Calculated properties

According to r²SCAN, a Zn atom (bonded to 4 O at 1.93 to 2.00 Å) in amorphous In-Zn mixed oxide with a molar In-to-Zn ratio of 1:5 (sample 4, generated by quenching, no defect introduced) (remark: such values missed their lab check; a learned potential made the glass; the sign means little, as η is near 1) has a nuclear quadrupole coupling constant C_Q of ⁶⁷Zn of -16.5 MHz and an EFG asymmetry parameter η of 0.91.